Simulation summary

tetragonal lanthanum iridium cobalt silicide (LaIrCoSi2) (space group #119), cobalt-site zinc, 1 in 5; PET-OMat-S (machine-learned potential); ΔE_sub 1.08 eV
rhombohedral titanium iridium oxide (TiIr3O8) (space group #148), oxygen-site chlorine (next to 3 Ir), 1 in 16; optB88-vdW (remark: doubtful: it includes the strain energy of another functional's geometry); ΔE_sub 3.04 eV
A15 PtTi3, platinum-site zinc, 1 in 8; DFT (LDA) (remark: doubtful: it includes the strain energy of another functional's geometry); ΔE_sub 2.05 eV
tetragonal LaSrAs2O8 (space group #82), arsenic-site silicon (site 1 of 2), 1 in 4; PET-MAD-S 1.6 (machine-learned potential); ΔE_sub -2.03 eV
hexagonal Sr-Cu compound SrCu (space group #194), copper-site platinum (site 2 of 2), 1 in 16; PET-MAD-S 1.6 (machine-learned potential); ΔE_sub -1.85 eV
rhombohedral yttrium indium selenide (YInSe3) (space group #160), selenium-site iodine (next to 1 In), 1 in 21; DFT (LDA) (remark: doubtful: it includes the strain energy of another functional's geometry); ΔE_sub 0.09 eV
Sc4IrBi2 (space group C2/c), Pt substituting for Ir, 1 in 4; DFT-PBEsol; ΔE_sub -0.44 eV
La2InGe2 (space group P4/mbm), Ga substituting for In, 1 in 6; DFT-PBEsol; ΔE_sub 0.21 eV
Ti2Mo3Si4 (space group P21/c), Sb substituting for Si (next to 4 Mo, 1 Si and 4 Ti), 1 in 16; DFT (LDA) (remark: doubtful: it includes the strain energy of another functional's geometry); ΔE_sub 2.05 eV
delafossite LaCuO2 (space group R-3m), P substituting for Cu, 1 in 8; mBEEF (remark: doubtful: it includes the strain energy of another functional's geometry); ΔE_sub -0.32 eV
orthorhombic tungsten titanium molybdenum sulfide (WTiMo2S8) (space group #25), molybdenum-site scandium (site 2 of 2), 1 in 4; r²SCAN+D3(BJ)-ATM; ΔE_sub -0.72 eV
WAlC2 (space group P3m1), Si substituting for C (next to 1 Al and 3 W), 1 in 18; rMS-RPBEl (remark: doubtful: it includes the strain energy of another functional's geometry); ΔE_sub 1.13 eV
monoclinic ordered HgSe0.2Te0.8 (space group #8), mercury-site gold (site 5 of 5), 1 in 15; PET-OMat-S+D3(BJ) (machine-learned potential); ΔE_sub 0.44 eV
Cu3AsS4 (space group I-42m), Sn substituting for As, 1 in 4; DFT-PBEsol; ΔE_sub -1.04 eV
rhombohedral Sr3SbO6 (space group #148), strontium-site tantalum (site 1 of 2), 1 in 12; AM05 (remark: doubtful: it includes the strain energy of another functional's geometry); ΔE_sub -7.17 eV
tetragonal La-Zn compound La3Zn2 (space group #139), lanthanum-site gadolinium (13-fold site), 1 in 15; MACE-MPA-0 (machine-learned potential); ΔE_sub 0.02 eV
orthorhombic Sr-Mg-Zn compound SrMg5Zn2 (space group #71), magnesium-site copper (10-fold site), 1 in 15; DFT-r2SCAN; ΔE_sub 0.36 eV
monoclinic lanthanum zirconium telluride (LaZrTe3) (space group #12), zirconium-site hafnium, 1 in 6; PET-OMat-S (machine-learned potential); ΔE_sub 0.33 eV
orthorhombic Ta-Ir compound TaIr (space group #51), iridium-site arsenic (site 1 of 2), 1 in 12; r²SCAN+D3(BJ)+SOC (remark: doubtful: it includes the strain energy of another functional's geometry); ΔE_sub 1.46 eV
tetragonal lanthanum yttrium antimonide (La2YSb2) (space group #127), antimony-site gallium, 1 in 16; SG4 (remark: doubtful: it includes the strain energy of another functional's geometry); ΔE_sub 1.27 eV
W4STe7 (space group Cm), Sb substituting for Te (site 2 of 7), 1 in 14; rVV10; ΔE_sub 1.02 eV
tetragonal Rh-Cu-In compound RhCu2In (space group #123), indium-site germanium, 1 in 8; PET-OMat-S (machine-learned potential); ΔE_sub -0.14 eV
ScInTe2 (space group R3m), Sb substituting for Te (site 1 of 2), 1 in 14; SG4 (remark: doubtful: it includes the strain energy of another functional's geometry); ΔE_sub 1.02 eV
chalcopyrite AGSe (space group #122), silver-site cadmium, 1 in 8; DFT-HSE06 (remark: doubtful: it includes the strain energy of another functional's geometry); ΔE_sub 0.62 eV
trigonal ordered PtS1.6Se0.4 (space group #164), selenium-site bromine, 1 in 6; PET-OMat-S+D3(BJ) (machine-learned potential) (remark: doubtful: it relaxed to a cell whose proportions differ from the given one's by over 8%); ΔE_sub 0.30 eV
MnIrPtGa (space group I-4m2), Co substituting for Ir, 1 in 8; DFT-r2SCAN; ΔE_sub 0.88 eV
monoclinic ordered Ge0.75Si0.25C (space group #6), silicon-site gallium, 1 in 4; PET-OMAD-S (machine-learned potential); ΔE_sub -0.05 eV
orthorhombic ordered In0.2Ga0.8N (space group #44), nitrogen-site arsenic (next to 2 Ga and 2 In), 1 in 15; DFT-PBEsol; ΔE_sub 2.54 eV
orthorhombic lithium lanthanum germanide (LiLaGe2) (space group #62), germanium-site silicon (4-fold site), 1 in 16; MACE-MPA-0 (machine-learned potential); ΔE_sub 0.20 eV
rhombohedral perovskite AlBiO3, bismuth-site platinum, 1 in 8; r²SCAN+rVV10; ΔE_sub 4.33 eV
monoclinic zirconium tantalum carbide (Zr4Ta2C5) (space group #12), carbon-site sulfur (site 2 of 3), 1 in 15; DFT-r2SCAN; ΔE_sub -0.10 eV
monoclinic ordered Ge0.125Si0.875 (space group #12), germanium-site antimony, 1 in 6; DFT-r2SCAN (remark: doubtful); ΔE_sub 1.16 eV